Within r2SCAN+rVV10, polar Pca2₁ Hf0.5Zr0.5O2 with anion-site N at 3.12% and charge-compensating O vacancies at 1.56% of the O sites ((001) film at -2% biaxial strain, one quasi-random Hf16Zr16O61N2 cell, single domain, axis 1 the long one and 3 along the polarization as counted from fluorite) (remark: not checked against measurements) is found to have a piezoelectric constant e31 of -0.63 C/m², a piezoelectric constant e32 of -1.54 C/m², a piezoelectric constant e15 of 0.01 C/m² and a piezoelectric constant e24 of 0.79 C/m².